{"compound": "Cu2NiWS6 (copper nickel tungsten sulfide)", "space_group": "P1, no. 1", "method": "r2SCAN+rVV10", "V/N [Å^3/atom]": 20.7}